First-principles data

We ran revTPSS on Ti2N2O (Cc) (remark: doubtful: it includes the strain energy of another functional's geometry) and found that its heat of formation is -1.8 eV per atom.
We ran PBE on boron nitride (Fmm2) (remark: doubtful: it includes the strain energy of another functional's geometry) and found that its energy per atom referenced to the P63/mmc structure is -0.37 meV/atom.
When an ultrathin sheet of SnSSe (in-plane strain: +1%, biaxial) is calculated with HSE06, the calculated E_g is 1.8 eV.
We ran PBE on Al2In2HgCdO8 (Pm) (biaxial ε_∥ = -2.4%, (001) plane) (remark: doubtful) and found that its m_h* (harmonic average over directions) is 1.864 m_0.
We ran revPBE on HfN (P63mc) and found that its N(E) within ~0.2 eV of E_F is 0.663 states/eV per atom and its Fermi velocity averaged over the Fermi surface is 4.305 10⁵ m/s.
We ran PBE on wurtzite indium(III) phosphide (P6_3mc) and found that its bulk modulus K is 60 GPa. In the lab, InP (F-43m) shows a bulk modulus of 72.5 GPa.
When GaIn3Te3Se (Immm) is calculated with PET-OMAD-S (machine-learned potential), the bulk modulus K is 49 GPa.
When cubic cesium tin(IV) bromide is calculated with LDA, the volume is 32 Å^3/atom.